First-principles data

BaSrNiGa (space group R3m); r2SCAN+rVV10; plasma energy 3.10 eV; √⟨v_F²⟩ 3.22 ×10⁵ m/s; resistivity–mean free path product (ρλ) 18.1 ×10⁻¹⁶ Ω m²; ω<sub>p</sub>,min 1.61 eV; maximum Drude plasma frequency 3.62 eV; ρλ product along the best axis 13.9 ×10⁻¹⁶ Ω m²
V2CoAl (space group I4/mmm); r2SCAN meta-GGA; plasma energy 2.56 eV; √⟨v_F²⟩ 2.25 ×10⁵ m/s; resistivity–mean free path product (ρλ) 18.2 ×10⁻¹⁶ Ω m²; ω<sub>p</sub>,min 1.95 eV; maximum Drude plasma frequency 2.82 eV; ρλ product along the best axis 15.4 ×10⁻¹⁶ Ω m²
Hf3Rh4 (space group R-3); r2SCAN meta-GGA; plasma energy 2.63 eV; √⟨v_F²⟩ 2.75 ×10⁵ m/s; resistivity–mean free path product (ρλ) 22.1 ×10⁻¹⁶ Ω m²; ω<sub>p</sub>,min 2.57 eV; maximum Drude plasma frequency 2.73 eV; ρλ product along the best axis 21.5 ×10⁻¹⁶ Ω m²
Ca<sub>4</sub>InN (space group Cmcm); r2SCAN+rVV10; plasma energy 1.96 eV; √⟨v_F²⟩ 3.32 ×10⁵ m/s; resistivity–mean free path product (ρλ) 48.3 ×10⁻¹⁶ Ω m²; ω<sub>p</sub>,min 0.59 eV; maximum Drude plasma frequency 3.01 eV; ρλ product along the best axis 23.3 ×10⁻¹⁶ Ω m²
ScGeSi (space group Cmcm); r2SCAN meta-GGA; plasma energy 5.64 eV; √⟨v_F²⟩ 8.00 ×10⁵ m/s; resistivity–mean free path product (ρλ) 13.1 ×10⁻¹⁶ Ω m²; ω<sub>p</sub>,min 4.38 eV; maximum Drude plasma frequency 6.68 eV; ρλ product along the best axis 9.73 ×10⁻¹⁶ Ω m²
Zr<sub>2</sub>Ta<sub>3</sub>Si<sub>4</sub> (space group P2<sub>1</sub>/c); r2SCAN meta-GGA; plasma energy 3.30 eV; √⟨v_F²⟩ 4.90 ×10⁵ m/s; resistivity–mean free path product (ρλ) 23.0 ×10⁻¹⁶ Ω m²; ω<sub>p</sub>,min 3.02 eV; maximum Drude plasma frequency 3.61 eV; ρλ product along the best axis 19.6 ×10⁻¹⁶ Ω m²
TiNbSi (space group Pnma); r2SCAN meta-GGA; plasma energy 3.03 eV; √⟨v_F²⟩ 2.97 ×10⁵ m/s; resistivity–mean free path product (ρλ) 17.3 ×10⁻¹⁶ Ω m²; ω<sub>p</sub>,min 2.48 eV; maximum Drude plasma frequency 3.66 eV; ρλ product along the best axis 12.1 ×10⁻¹⁶ Ω m²
LaPd<sub>3</sub>Pt<sub>2</sub> (space group P6/mmm); r2SCAN meta-GGA; plasma energy 4.43 eV; √⟨v_F²⟩ 4.12 ×10⁵ m/s; resistivity–mean free path product (ρλ) 11.2 ×10⁻¹⁶ Ω m²; ω<sub>p</sub>,min 3.46 eV; maximum Drude plasma frequency 5.91 eV; ρλ product along the best axis 6.57 ×10⁻¹⁶ Ω m²